DFT results

With the study of adsorption in HSE06+D4 (starting from r2SCAN's structures), we obtain for the (01-12) surface of delafossite CuFeO2 in R-3m an E_ads of OH (HSE06+D4) of 1.01 eV.
Calculations on Ga5Cd10Cu4LiS20 in #3 with r2SCAN meta-GGA yield a formation energy of -0.77 eV per atom.
Calculations on Th2Ba2SbAs3 in #166 with r2SCAN+rVV10 yield a volumetric mass density of 6.79 g/cm3, an energy relative to the most stable decomposition products of 37 meV per atom and an E_coh of 5.11 eV per atom.
Calculations on Fe3Si in #223 with r2SCAN meta-GGA yield a bulk modulus of 178 GPa.
With r2SCAN meta-GGA, we obtain for the (130) Zn4HgS5 surface in #82 a surface energy γ of 0.61 J m⁻².
With r2SCAN meta-GGA, we obtain for Ba2MgTeO6 in Fm-3m a volume of 13.5 Å^3/atom.
Calculations on Au3Be2AgO8 in #11 with HSE06 hybrid DFT yield a theoretical minimum vertical gap between the valence and conduction bands of 2.32 eV and a theoretical band-gap energy (incl. SOC) of 2.19 eV.
Calculations on HfPd4PtPb2 in I4/mmm with r2SCAN meta-GGA yield a volumetric mass density of 12.44 g/cm3, an energy relative to the most stable decomposition products of 78 meV per atom, an E_coh of 4.82 eV per atom and a total density of states (TDOS) at E_F of 0.32 per eV per atom.
Calculations on Be2SeS in #26 with HSE06 with spin-orbit coupling where it matters, at 300 K yield a hole density-of-states effective mass (HSE06) of 0.62 mₑ.
With r2SCAN meta-GGA, we obtain for NiLaSi in #198 a formation energy of -0.76 eV per atom.
Calculations on Sc7B2N5H2 in #160 with r2SCAN meta-GGA yield a bulk modulus of 185 GPa.
With r2SCAN+rVV10, we obtain for CsK3Si2As4 in C2/m a modulus of rigidity (G) of 9 GPa and a Young's modulus E of 25 GPa.